formula; case; method; E_vac − E_VBM [eV]
ordered Rb0.2K0.8F; (110) surface slab, ~11 Å thick ({321} of the parent cubic lattice), outermost K replaced by Cs; HISS; 7.35